First-principles data

- BaZrN2O8 (P-3m1): PBEsol0 calculated minimum vertical band gap 5.545 eV
- SbSO (I4/mmm, #139), +2% uniaxial strain parallel to [110]: HSE06 (remark: doubtful) calculated minimum vertical band gap 1.191 eV
- RbKAuAs (Ama2, #40), 3 GPa: HSE06 calculated minimum vertical band gap 1.611 eV
- SnPtS2TeSe (C2/m), +2.4% uniaxial strain along [010], other dimensions held: HSE06+D3(BJ) calculated minimum vertical band gap 1.107 eV